formula	symmetry	case	method	remark	result
HfSiO4	I41/amd	Fe on Si's site	DD-RSH-CAM	-	nearest-neighbour Fe–O distance, charge state -2 1.88 Å; iron displacement from the lattice site in the -2 charge state 0.00 Å; nearest-neighbour Fe–O distance, charge state -3 1.87 Å; iron displacement from the lattice site in the -3 charge state 0.05 Å; nearest-neighbour Fe–O distance, charge state -4 1.91 Å; iron displacement from the lattice site in the -4 charge state 0.26 Å
C-type dysprosium(III) oxide	-	Fe_i	r2SCAN	this charge state isn't settled	nearest-neighbour Fe–O distance, charge state +4 1.92 Å